Computed values

PBEsol run on anatase TiO2 with 1 Y for Ti and 1 P for Ti in 8 formula units, lowest arrangement found, stress-free, space group Cm (remark: not checked against measurements; the anatase cell is partly reconstructed) finished: lowest zone-center optical phonon (24-atom cell, no LO-TO splitting) = 62 cm-1, highest zone-center optical phonon (24-atom cell, no LO-TO splitting) = 968 cm-1
r2SCAN run on amorphous InGaZnO4 (cooled at 270 K/ps), O atom (bonded to 2 In and 2 Zn at 1.91 to 2.25 Å), defect-free, quenched sample 1 (remark: such values missed their lab check; a learned potential made the glass) finished: quadrupole coupling C_Q of ¹⁷O = 1.71 MHz, field-gradient asymmetry η = 0.77
HSE06 (partly with r2SCAN force constants) + T-matrix and Boltzmann transport run on cubic boron nitride, substitutional copper on the boron site, q = -2, no scattering by free electrons or holes (remark: the same calculation in r2SCAN missed its lab check on dopants that give free carriers; the defect's scattering is probably a little low; from a small supercell, whose images affect the defect strongly) finished: lattice thermal conductivity at 300 K (1e17 defects/cm³) = 900 W/(m K), lattice thermal conductivity at 300 K (1e18 defects/cm³) = 867 W/(m K), lattice thermal conductivity at 300 K (1e19 defects/cm³) = 719 W/(m K), lattice thermal conductivity at 300 K (1e20 defects/cm³) = 359 W/(m K), lattice thermal conductivity at 300 K (1e21 defects/cm³) = 109 W/(m K)
scalar-relativistic MP2 run on Mg + Cu system (two neutral atoms in free space), lowest potential curve found, separated-atom asymptote set to zero (remark: not checked against measurements) finished: interaction energy (1 Å apart) = 54.08 eV, interaction energy (1.1 Å apart) = 33.75 eV, interaction energy (1.2 Å apart) = 21.62 eV, interaction energy (1.3 Å apart) = 14.10 eV, interaction energy (1.4 Å apart) = 9.247 eV, interaction energy (1.5 Å apart) = 5.986 eV
r2SCAN run on amorphous oxide of In and Zn in the atomic ratio 1:1, O atom (bonded to 3 In and 1 Zn at 2.07 to 2.20 Å), undefected host, quenched structure no. 3 (remark: such values missed their lab check; a learned potential made the glass; the sign means little, as η is near 1) finished: quadrupole coupling C_Q of ¹⁷O = 1.24 MHz, field-gradient asymmetry η = 0.93
r2SCAN run on GaAs (space group F-43m), ordered alloy with S on 1 of 8 As sites, neutral Ga8As7S cell of symmetry F-43m, in tension along [111], other stresses relaxed finished: volume change (at 1% tensile strain) = 0.5 %, volume change (at 2.5% tensile strain) = 1.3 %, volume change (at 5% tensile strain) = 2.7 %, volume change (at 7.5% tensile strain) = 4.4 %, volume change (at 10% tensile strain) = 6.2 %, volume change (at 11.2% tensile strain) = 7.1 %
HSE06-D3(BJ)//r2SCAN+rVV10 run on amorphous HfO2 with 6.7×10¹⁴ OH/cm², MoCl5 adsorbed on a full inhibitor layer of aniline (bound by aniline + OH* → C6H6N* + H2O; 4.2 per nm²), A = 1.19 nm² per cell (remark: not checked against measurements; one patch of a glass that a learned potential made; the adsorbed precursor is ionized, so this holds only at about one per cell) finished: molecular adsorption energy (negative if bound) = -1.00 eV
transition-state theory on RPBE//r2SCAN+rVV10 run on Si(100)-(2×1):Cl with one Cl on each dimer atom, etch step (*Si)SiCl3 + Cl(g) → *Si• + SiCl4(g) (Cl• breaking the last Si-Si back bond; once the site has reacted with 2 Cl2), surface area of 1.18 nm² per cell (remark: r2SCAN+rVV10 missed its lab check on barriers; includes the strain of a crowded layer; semilocal DFT tends to lower or remove radicals' barriers; without the halogen atom's spin-orbit coupling) finished: log10 of the rate of crossing the barrier in s⁻¹ (from the gas at 1 Torr, per free site, 25 °C) = -1.5, log10 of the rate of crossing the barrier in s⁻¹ (from the gas at 1 Torr, per free site, 250 °C) = 1.0, log10 of the rate of crossing the barrier in s⁻¹ (from the gas at 1 Torr, per free site, 600 °C) = 2.4
HSE06 run on Heusler Ni2HfAl (space group Fm-3m) (remark: not checked against measurements; this method has a lower state, which isn't used) finished: ballistic conductance per area (across the (001) plane) = 0.659 ×10¹⁵ S/m², ballistic conductance per area (across the (110) plane) = 0.749 ×10¹⁵ S/m², ballistic conductance per area (across the (111) plane) = 0.805 ×10¹⁵ S/m², ballistic conductance per area (mean over all planes) = 0.747 ×10¹⁵ S/m²
rev-vdW-DF2 run on substitutional Ti at the Si site 5.4 Å below the Sc-terminated ScSi(010) surface, axes c < a < b (remark: run without spin, though it may be magnetic) finished: height of Ti above the clean surface's top atoms = -5.26 Å, displacement of Ti from the lattice site = 0.13 Å, distance from Ti to the nearest Si = 2.51 Å, distance from Ti to the nearest Sc = 2.81 Å, Bader charge of Ti = -0.25 e, largest displacement of a host atom = 0.18 Å
r2SCAN ΔSCF on HSE06+D3(BJ) geometries run on non-crystalline HfO2 on top of a single MoS2 monolayer, Hf atom (bonded to 6 O at 1.93 to 2.26 Å; 6.6 Å into the amorphous HfO2 from the interface) in a stack (remark: atoms' shifts narrowly missed their lab check; one small model of the interface; the frozen core made Hf's shifts 21% too large in test molecules) finished: core-level Hf 4f binding-energy shift (relative to the mean line inside the amorphous HfO2) = 0.07 eV
DD-RSH-CAM run on GeSi3 (space group P-4m2), Fe_i defect, atomically ordered alloy (remark: a lower state may be missing; less sure for a partly filled d or f shell; a charge may not be stable; this method missed its lab check) finished: transition level above valence band (+2/+1) = 0.17 eV, transition level below conduction band (+2/+1) = 0.72 eV
scalar-relativistic Hartree-Fock run on Kr + Hf system (two neutral atoms in free space), lowest potential curve found, separated-atom asymptote set to zero (remark: not checked against measurements; lacks spin-orbit coupling, which matters here) finished: interaction energy (1.1 Å apart) = 147.8 eV, interaction energy (1.2 Å apart) = 100.5 eV, interaction energy (1.3 Å apart) = 69.02 eV, interaction energy (1.4 Å apart) = 48.10 eV, interaction energy (1.5 Å apart) = 33.94 eV, interaction energy (1.6 Å apart) = 24.10 eV
ωB97M-V//ωB97X-D3(BJ) run on dissociation of gas-phase TeHBr⁺ into TeBr⁺ and H (remark: not checked against measurements) finished: dissociation energy at 0 K = 2.49 eV
HSE06 + Boltzmann transport with a constant relaxation time run on SrNi12B6 (space group R-3m), r2SCAN lattice parameters and atomic positions (remark: the same calculation in r2SCAN missed its lab check on Hall coefficients for a constant mean free path) finished: ordinary weak-field Hall coefficient at 295 K (negative if electron-like) (field along a) = -1.16 ×10⁻¹⁰ m³/C, ordinary weak-field Hall coefficient at 295 K (negative if electron-like) (field along c) = -2.38 ×10⁻¹⁰ m³/C, ordinary weak-field Hall coefficient at 295 K (negative if electron-like) (averaged over directions) = -1.57 ×10⁻¹⁰ m³/C
binary-encounter-Bethe (BEB) theory on Hartree-Fock orbitals with an ωB97M-V threshold run on gaseous ClO2F, name: fluorodioxochlorine (remark: not checked against measurements) finished: total electron-impact ionization cross section at 200 eV = 5.15 Å², total electron-impact ionization cross section at 500 eV = 3.35 Å², total electron-impact ionization cross section at 1000 eV = 2.12 Å²
PBEsol on HSE06 geometries run on 4H-SiC (space group P63mc), F on C's site next to a vacancy of Si, 4H polytype, charge +1, spin 1, on the hexagonal site of Si and the quasi-cubic site of C, about Cs symmetry, nucleus: Si with 4 C at 1.82 to 1.90 Å, 1.82 Å from the atom with the most spin (remark: the isotropic part lacks core polarization) finished: isotropic ²⁹Si hyperfine coupling a = 8.61 MHz, axial ²⁹Si hyperfine coupling b (A∥ = a + 2b) = -0.55 MHz
r2SCAN+rVV10 run on bare Ru(0001), reaction C5HF6O2* + H2 → Hhfac + H* at a full inhibitor layer of hexafluoroacetylacetone (enol) (bound by Hhfac → C5HO2F6* + ½ H2; 2.5 per nm²), 1.57 nm² cell finished: Bader charge of the reacting F atom at the transition state = -0.68 e
r2SCAN run on beta-silicon nitride (space group P6_3/m), C_Si–O_N complex, N site (3 × Si, 1.73–1.74 Å), q = -1 (remark: such values missed their lab check; the frozen core may make Si's shifts 10 to 20% too large) finished: initial-state Si 2p binding-energy shift from the perfect crystal (one atom 5.7 Å from the defect's centre) = -0.63 eV
RPBE on r2SCAN+rVV10 geometries run on one Bi atom on suspended graphene with a V2 defect whose 4 dangling-bond atoms are exchanged alternately for N and O (remark: the same calculation in r2SCAN+rVV10 missed its lab check; may not be converged) finished: binding energy (at its deepest site, against the free atom, positive if bound) = -0.28 eV, energy relative to an adatom on the pristine sheet (at its deepest site) = 0.16 eV
ωB97M-V//ωB97X-D3(BJ) run on gaseous InH2(AsH3)⁺, cation of: (arsine)dihydridoindium finished: ground-state spin multiplicity = 1
r2SCAN-D4//ωB97X-D3(BJ) run on gas-phase oxidative addition of SiH2Cl2 to Mo(CO)5 to form MoH(SiHCl2)(CO)5 (remark: the same calculation in ωB97M-V missed its lab check on transition metals' reaction enthalpies; the bond is only partly broken in the product) finished: reaction enthalpy at 298 K = -71.7 kJ/mol
r2SCAN+rVV10 run on antipolar orthorhombic (Pbca) Hf0.5Zr0.5O2 with Al on 6.25% of the cation sites and compensating vacancies on 1.56% of the O sites, clamped to the polar phase's (001) plane at -3% biaxial strain, in its own lowest orientation, one quasi-random Hf15Zr15Al2O63 cell finished: effective coordination number of Al = 4.9, mean bond length of Al = 1.907 Å, effective coordination number of Hf = 6.8, mean bond length of Hf = 2.125 Å, effective coordination number of Zr = 6.6, mean bond length of Zr = 2.133 Å
rev-vdW-DF2 run on RuCl(CO)* → RuCl* + CO* on C-precovered, Al-terminated RuAl(100) (5.6 C/nm²), in-plane cell area 1.07 nm² (remark: this method missed its lab check on clean surfaces' barriers; the barrier may be too high, as the path starts above the reactants' lowest state; the surface itself rearranges; the layer rearranges into a higher form than its reference, and a lower one may exist; the barrier may be too low, as DFT didn't follow the whole path) finished: energy of the transition state less that on the clean surface, both relative to the gas = -0.24 eV
r2SCAN run on Ba-atom interstitial in amorphous SiCN:H film material with hydrogen concentration of 39 at.%, for q = +1, averaged over cells with only the lowest-energy site of each counted (remark: the glass is a bond-switching model; charge or spin leaves the guest in some cells) finished: Bader charge of Ba = 1.45 e, net spin moment = 1 μB
r2SCAN run on a-InGaZnO (In:Ga:Zn = 5:1:6), In atom (bonded to 6 O at 2.09 to 2.60 Å), undefected host, quenched structure no. 1 (remark: such values missed their lab check, which had only other elements; a learned potential made the glass) finished: quadrupole coupling C_Q of ¹¹⁵In = 222 MHz, field-gradient asymmetry η = 0.71
rev-vdW-DF2 run on atomic carbon adsorbed as a layer on Mo(111), in-plane cell area 1.2 nm² (remark: lies above a mixture of thinner and denser layers in rev-vdW-DF2) finished: mean formation energy per adsorbate (3.3 per nm², against CH4(g) and H2(g)) = 1.13 eV
ωB97M-V//ωB97X-D3(BJ) run on the gas-phase dissociation InBr3(OMe2)⁺ → InBr2(OMe2)⁺ + Br (remark: not checked against measurements) finished: dissociation energy at 0 K = 0.70 eV
r2SCAN+rVV10//rev-vdW-DF2 run on surface reaction CH3N(C)CH2CNCH3_ads → CH3N(C)CH2CNCH2_ads + H_ads on single-crystal Ni(111) (remark: not checked against measurements) finished: reaction energy (each species adsorbed separately) = 0.52 eV
HSE06 on r2SCAN geometries run on a-InGaZnO (In:Ga:Zn = 1:1:2), In atom (neighbours O at 2.11, 2.11, 2.11 and 2.17 Å; nearest metal Zn at 3.07 Å; 2.05 Å from the defect) with the most spin in its sphere at an O vacancy (charge +1; the missing O was bonded to 1 In, 1 Ga and 2 Zn; nearest metals Zn at 1.8 Å, In at 2.0 Å, Zn at 2.3 Å, Ga at 2.5 Å and Zn at 3.2 Å) (remark: not checked against measurements; a learned potential made the glass; it may ionize in a larger cell; this method's Ga and In couplings were 30 to 70% too small in two measured radicals; the isotropic part lacks core polarization; this form is never the stable one in HSE06) finished: isotropic ¹¹⁵In hyperfine coupling = 2628 MHz, principal ¹¹⁵In hyperfine value (smallest in size) = 2569 MHz, principal ¹¹⁵In hyperfine value (middle in size) = 2573 MHz, principal ¹¹⁵In hyperfine value (largest in size) = 2742 MHz
harmonic transition-state theory on optB88-vdW//rev-vdW-DF2 run on N(CH3)2* → CH3NCH2* + H* step on ruthenium/silicon-terminated CsCl-type RuSi(110) (remark: the same calculation in rev-vdW-DF2 missed its lab check on barriers) finished: log10 of the forward rate constant in s⁻¹ (200 °C) = 4.6, log10 of the forward rate constant in s⁻¹ (300 °C) = 6.0, log10 of the forward rate constant in s⁻¹ (400 °C) = 7.0, log10 of the backward rate constant in s⁻¹ (300 °C, per site at unit coverages) = 7.1
r2SCAN+rVV10 run on amorphous SiO2 with 4.1×10¹⁴ OH/cm², reaction O-H* + RuCp2 → O-Ru(C5H5)* + CpH (RuCp2 = bis(cyclopentadienyl)ruthenium) at a full inhibitor layer of trimethoxy(propyl)silane (bound by Si(nPr)(OMe)3 + H* → SiC5H13O2* + CH4O; 2.8 per nm²), less one molecule per cell,, A = 1.45 nm² per cell (remark: one patch of a glass that a learned potential made; the slab has a lower form) finished: Bader charge of the reacting Ru atom at the transition state = 0.74 e, Bader charge of the reacting C atom at the transition state = -0.18 e